Computed values

According to PBEsol (partly with r2SCAN force constants) + T-matrix and Boltzmann transport, As(O) in baddeleyite-type hafnium dioxide (threefold-coordinated O site, charge state +1, As relaxed off-site into an interstitial–vacancy-like configuration, free-carrier scattering neglected, defect concentration 1×10²⁰ cm⁻³, directionally averaged) (remark: the same calculation in r2SCAN missed its lab check on dopants that give free carriers; the defect's scattering is probably a little low; the host's anharmonic force constants fit less well than usual) has a phonon thermal conductivity at 200 K of 12.5 W/mK, a phonon thermal conductivity at 400 K of 7.19 W/mK and a phonon thermal conductivity at 600 K of 5.25 W/mK.

According to HSE06 (partly with r2SCAN force constants) + T-matrix and Boltzmann transport, S(Ge) in zincblende Ge0.5Si0.5 (ordered model, charge q = 0, n_def = 1×10²⁰ cm⁻³) (remark: the same calculation in r2SCAN missed its lab check; rough, as its electronic state depends on the k-points; the real, disordered material conducts heat much less well; rough, as a distortion around the defect is nearly unstable; the force constants are rough) has a phonon thermal conductivity at 200 K of 29.9 W/mK, a phonon thermal conductivity at 400 K of 20.9 W/mK and a phonon thermal conductivity at 600 K of 16.9 W/mK.